When the (001) surface of Pt2Mo-type VNi2 [Immm] (11.3 Å film) is calculated with GGA-PBE, the work function is 4.51 eV. We ran optB86b-vdW on the (11-20) Ag1 Co1 surface [P-6m2, #187] (9.3 Å film) and found that its work function is 4.45 eV. When the (100) surface of YCu2Ge2 [I4/mmm] (6.0 Å film) is calculated with GGA-PBEsol, the work function is 4.21 eV. We ran GGA-PBEsol on the (110) Ni1 Si1 V1 surface [F-43m, #216] (3.8 Å film) and found that its work function is 4.55 eV. We ran GGA-PBE on a (001)-oriented film of Ag2 Pd1 (about 9 Å thick ({110} on the underlying cubic axes), with Li for the outermost Ag) and found that its work function is 3.06 eV. We ran GGA-PBEsol on the (001) B1 hafnium carbide surface (16.3 Å film) and found that its work function is 4.23 eV. When HfC (Fm-3m) is measured, the work function is 3.4 eV. When the (0001) C40 tantalum disilicide surface (4.4 Å film) is calculated with GGA-PBE, the work function is 4.35 eV. In experiments on TaSi2 (P6222), the work function is 4.71 eV (298 K). We ran GGA-PBE on the (100) surface of TiTa [Cmmm] (9.7 Å film) and found that its work function is 3.52 eV. We ran r²SCAN on the (110) L10 NiCu surface (13.8 Å film) and found that its work function is 4.88 eV. We ran PBE+D3(BJ) on a two-dimensional (2D) nanosheet of Nb1 S4 Sn1 [P2/m, #10] (1 layer) and found that its work function is 5.67 eV. We ran GGA-PBEsol on the (001) Ag2 In5 surface [C2/m, #12] (21.3 Å film) and found that its work function is 3.96 eV. We ran vdW-DF-cx on the (110) Co1 Mn1 V2 surface [P4/mmm, #123] (6.1 Å film) and found that its work function is 4.40 eV. We ran DFT-LDA on F_O (site 3 of 4) in a sheet of copper gallium oxide (25% F) (remark: doubtful) and found that its work function is 4.97 eV. When the (001) C1 N2 Ti3 surface [Immm, #71] (4.5 Å film) is calculated with GGA-PBEsol, the work function is 3.20 eV. When a two-dimensional (2D) nanosheet of Cl1 Cu1 P1 Sb1 [P3m1, #156] (2 layers) is calculated with PBE+D3(BJ) (remark: doubtful), the work function is 6.34 eV. We ran GGA-PBE on Sb substituting for Sn (site 2 of 2) in a sheet of Sn3SiS8 (1 in 6) and found that its work function is 5.71 eV. We ran DFT-LDA on a sheet of CoI2 [P-3m1] (1 layer) and found that its work function is 4.76 eV. We ran GGA-PBEsol on a (111) film of MgAg3 (about 9 Å thick, with Cd for the outermost Ag) and found that its work function is 4.26 eV. When the (100) titanium monosilicide surface [Cmmm, #65] (12.7 Å film) is calculated with GGA-PBEsol, the work function is 3.89 eV. We ran DFT-LDA on the (010) Ge2 Ni1 Pt1 surface [Pmc21, #26] (18.2 Å film) and found that its work function is 5.04 eV. We ran DFT-LDA on the (10-10) zinc germanium nitride surface [R-3m, #166] (5.1 Å film) and found that its work function is 5.50 eV. When the (100) silver indium selenide surface [P4/nmm, #129] (3.9 Å film) is calculated with GGA-PBEsol, the work function is 4.35 eV. We ran optB86b-vdW on a two-dimensional (2D) nanosheet of ordered Zr0.5Ti0.5AsBr [P2/m, #10] (2 layers) and found that its work function is 5.06 eV. We ran GGA-PBE on the (100) C1 Cr1 Te1 surface [Pmn21, #31] (6.8 Å film) and found that its work function is 4.43 eV. We ran GGA-PBE on a (10-10)-oriented film of niobium nitride (about 8 Å thick, with Zr for the outermost Nb) and found that its work function is 3.56 eV. When a (001)-oriented film of iron (about 13 Å thick, with Mo for the outermost Fe) is calculated with WC, the work function is 4.35 eV. When the (11-20) surface of nickeline (NiAs) [P63/mmc] (9.1 Å film) is calculated with r²SCAN, the work function is 5.02 eV. When the (111) L12 YIn3 surface (5.3 Å film) is calculated with rVV10, the work function is 3.72 eV. When the (110) B2 MgAg surface [Pm-3m, #221] (7.0 Å film) is calculated with GGA-PBEsol, the work function is 4.02 eV. When a two-dimensional (2D) nanosheet of Nb1 S1 Se1 [R3m, #160] (4 layers) is calculated with PBE+D3(BJ) (remark: doubtful), the work function is 5.64 eV. We ran GGA-PBEsol on the (001) Mo1 Si6 W2 surface [C222, #21] (13.2 Å film) and found that its work function is 4.32 eV. We ran r²SCAN on a sheet of FeS and found that its work function is 4.94 eV.